First-principles data

According to DFT-LDA, an Al dopant on an In site (Al(In)) (site 2 of 3) in In3B3P5As in No. 156 (1 out of 9) has a DOS within ~0.4 eV of EF of 0.120 states/eV per atom.
According to r2SCAN meta-GGA, a neutral Pt vacancy (site 1 of 2) in Pt2Ni12Si7 in P-6 (42-atom cell) has a DOS within ~0.4 eV of EF of 0.425 states/eV per atom.
According to HISS, AlYGe in No. 139 has a DOS within ~0.4 eV of EF of 0.339 states/eV per atom.
At the HSE06 hybrid DFT level, a Zn dopant on a Pt site (Zn(Pt)) in GaAgPdPt in No. 99 (10% Zn substitution) shows a DOS within ~0.4 eV of EF of 0.250 states/eV per atom.